r2SCAN predicts that tetragonal Sr2Rh4IrSn3 (No. 115) has a states at the Fermi level per eV per atom of its element (Sr 4d) of 0.34, a states at the Fermi level per eV per atom of its element (Rh 4d) of 0.57, a states at the Fermi level per eV per atom of its element (Ir 5d) of 1.55, a states at the Fermi level per eV per atom of its element (Sn 5s) of 0.065 and a states at the Fermi level per eV per atom of its element (Sn 5p) of 0.30.
r2SCAN predicts that cubic SrPdAu4 (No. 216) has a states at the Fermi level per eV per atom of its element (Sr 4d) of 0.20, a states at the Fermi level per eV per atom of its element (Pd 4d) of 0.15 and a states at the Fermi level per eV per atom of its element (Au 5d) of 0.051.
r2SCAN gives rhombohedral Y2Fe5Co12 (No. 166) a states at the Fermi level per eV per atom of its element (Y 4d) of 0.45, a states at the Fermi level per eV per atom of its element (Fe 3d) of 0.51 and a states at the Fermi level per eV per atom of its element (Co 3d) of 0.83.
r2SCAN gives rhombohedral Sc2Pd6B (No. 166) a states at the Fermi level per eV per atom of its element (Sc 3d) of 0.29, a states at the Fermi level per eV per atom of its element (Pd 4d) of 0.19 and a states at the Fermi level per eV per atom of its element (B 2p) of 0.50.
r2SCAN predicts that LiSmSn2 (Cmcm) has a states at the Fermi level per eV per atom of its element (Sm 5d) of 0.48, a states at the Fermi level per eV per atom of its element (Sn 5s) of 0.046 and a states at the Fermi level per eV per atom of its element (Sn 5p) of 0.22.
r2SCAN gives MnPd2Ag (P4/mmm) a states at the Fermi level per eV per atom of its element (Mn 3d) of 0.16, a states at the Fermi level per eV per atom of its element (Pd 4d) of 0.14 and a states at the Fermi level per eV per atom of its element (Ag 4d) of 0.038.
r2SCAN gives Y6Ni2Ge (Immm) a states at the Fermi level per eV per atom of its element (Y 4d) of 0.95, a states at the Fermi level per eV per atom of its element (Ni 3d) of 0.54, a states at the Fermi level per eV per atom of its element (Ge 4s) of 0.030 and a states at the Fermi level per eV per atom of its element (Ge 4p) of 0.28.
r2SCAN gives orthorhombic Ni2Cu2Zn7 (No. 44) a states at the Fermi level per eV per atom of its element (Ni 3d) of 0.44, a states at the Fermi level per eV per atom of its element (Cu 3d) of 0.066 and a states at the Fermi level per eV per atom of its element (Zn 3d) of 0.007.
r2SCAN gives orthorhombic ScTi4N6 (No. 63) a states at the Fermi level per eV per atom of its element (Sc 3d) of 0.067, a states at the Fermi level per eV per atom of its element (Ti 3d) of 0.33 and a states at the Fermi level per eV per atom of its element (N 2p) of 0.046.
r2SCAN predicts that CaLaPd5Ge2 (P4/mmm) has a states at the Fermi level per eV per atom of its element (Ca 3d) of 0.37, a states at the Fermi level per eV per atom of its element (La 5d) of 0.28, a states at the Fermi level per eV per atom of its element (La 4f) of 0.041, a states at the Fermi level per eV per atom of its element (Pd 4d) of 0.20, a states at the Fermi level per eV per atom of its element (Ge 4s) of 0.031 and a states at the Fermi level per eV per atom of its element (Ge 4p) of 0.57.
r2SCAN predicts that orthorhombic V3Ru7 (No. 71) has a states at the Fermi level per eV per atom of its element (V 3d) of 0.74 and a states at the Fermi level per eV per atom of its element (Ru 4d) of 0.79.
r2SCAN gives orthorhombic Ba4ZnSi3 (No. 25) a states at the Fermi level per eV per atom of its element (Ba 5d) of 0.33, a states at the Fermi level per eV per atom of its element (Zn 3d) of 0.004 and a states at the Fermi level per eV per atom of its element (Si 3p) of 0.13.
r2SCAN gives rhombohedral Sc4PtAgAu2 (No. 166) a states at the Fermi level per eV per atom of its element (Sc 3d) of 0.76, a states at the Fermi level per eV per atom of its element (Pt 5d) of 0.17, a states at the Fermi level per eV per atom of its element (Ag 4d) of 0.066 and a states at the Fermi level per eV per atom of its element (Au 5d) of 0.096.
r2SCAN predicts that monoclinic Y4ZnPSe2 (No. 10) has a states at the Fermi level per eV per atom of its element (Y 4d) of 0.84, a states at the Fermi level per eV per atom of its element (Zn 3d) of 0.011, a states at the Fermi level per eV per atom of its element (P 3p) of 0.12 and a states at the Fermi level per eV per atom of its element (Se 4p) of 0.10.
r2SCAN gives Sc5Mo2C7 (Cmmm) a states at the Fermi level per eV per atom of its element (Sc 3d) of 0.23, a states at the Fermi level per eV per atom of its element (Mo 4d) of 0.51 and a states at the Fermi level per eV per atom of its element (C 2p) of 0.067.
r2SCAN predicts that tetragonal Ca5Zn2Ga (No. 140) has a states at the Fermi level per eV per atom of its element (Ca 3d) of 0.51, a states at the Fermi level per eV per atom of its element (Zn 3d) of 0.006, a states at the Fermi level per eV per atom of its element (Ga 4s) of 0.009 and a states at the Fermi level per eV per atom of its element (Ga 4p) of 0.44.
r2SCAN gives tetragonal TiCoRuZn (No. 99) a states at the Fermi level per eV per atom of its element (Ti 3d) of 0.40, a states at the Fermi level per eV per atom of its element (Co 3d) of 0.67, a states at the Fermi level per eV per atom of its element (Ru 4d) of 0.49 and a states at the Fermi level per eV per atom of its element (Zn 3d) of 0.024.
r2SCAN predicts that orthorhombic TaRh2Pt3 (No. 70) has a states at the Fermi level per eV per atom of its element (Ta 5d) of 0.40, a states at the Fermi level per eV per atom of its element (Rh 4d) of 1.12 and a states at the Fermi level per eV per atom of its element (Pt 5d) of 0.66.
r2SCAN gives Mg2Ag5Au5 (C2/m) a states at the Fermi level per eV per atom of its element (Ag 4d) of 0.039 and a states at the Fermi level per eV per atom of its element (Au 5d) of 0.065.
r2SCAN gives PdCuGa (C2/m) a states at the Fermi level per eV per atom of its element (Pd 4d) of 0.23, a states at the Fermi level per eV per atom of its element (Cu 3d) of 0.11, a states at the Fermi level per eV per atom of its element (Ga 4s) of 0.070 and a states at the Fermi level per eV per atom of its element (Ga 4p) of 0.38.
r2SCAN gives tetragonal Ba2Ag3In4Ge (No. 115) a states at the Fermi level per eV per atom of its element (Ba 5d) of 0.68, a states at the Fermi level per eV per atom of its element (Ag 4d) of 0.068, a states at the Fermi level per eV per atom of its element (In 5s) of 0.067, a states at the Fermi level per eV per atom of its element (In 5p) of 0.63, a states at the Fermi level per eV per atom of its element (Ge 4s) of 0.087 and a states at the Fermi level per eV per atom of its element (Ge 4p) of 0.43.
r²SCAN+rVV10 predicts that tetragonal MgSn3Te4 (No. 123) has a states at the Fermi level per eV per atom of its element (Sn 5s) of 0.001, a states at the Fermi level per eV per atom of its element (Sn 5p) of 0.007, a states at the Fermi level per eV per atom of its element (Te 5s) of 0.001 and a states at the Fermi level per eV per atom of its element (Te 5p) of 0.001.
r²SCAN+rVV10 predicts that monoclinic Rb2CdUTe4 (No. 10) has a states at the Fermi level per eV per atom of its element (Cd 4d) of 0.002, a states at the Fermi level per eV per atom of its element (U 6d) of 0.054, a states at the Fermi level per eV per atom of its element (U 5f) of 1.58, a states at the Fermi level per eV per atom of its element (Te 5s) of 0.004 and a states at the Fermi level per eV per atom of its element (Te 5p) of 0.13.
r2SCAN gives Zr2Mn3Ir (R-3m) a states at the Fermi level per eV per atom of its element (Zr 4d) of 0.96, a states at the Fermi level per eV per atom of its element (Mn 3d) of 0.56 and a states at the Fermi level per eV per atom of its element (Ir 5d) of 0.26.